DFT results

Fe₅RhPt₄ (Pmmm) by r2SCAN meta-GGA => calculated band gap with SOC 0.00 eV
V4SnC2Sb (P-6m2) by r2SCAN meta-GGA => calculated band gap with SOC 0.00 eV